Formula	Symmetry	Method	Remark	Formation energy [eV/atom]
WMoS2Te2	P-3m1	HSE06 hybrid DFT	doubtful: it includes the strain energy of another functional's geometry	-0.5
Y6Ga2Al	P-62m	r2SCAN meta-GGA	-	-0.4
Ba3PbO5	P-43m	r2SCAN meta-GGA	-	-2.3
AgPt3AlGa	Pmc2_1	DFT (PBEsol)	-	-0.5
Hf3Nb3SnSi	R-3	MACE-MPA-0 (machine-learned potential)	-	-0.3
Pt5Zn	P4/mmm	PET-OMat-S (machine-learned potential)	-	-0.2
Cu3AgZn2Si2S8	C2	HSE06 hybrid DFT	-	-0.7
Hf3Ti2C5	Immm	DFT (PBEsol)	-	-0.9